## silicon replacing aluminum at a Σ5 (210)[001] symmetrical tilt boundary in CsCl-structured RuAl, 0.84 solute atoms per nm²
r2SCAN results
remark: not checked against measurements
E_seg (best site, relative to the matching site in bulk RuAl, negative if bound): -0.39 eV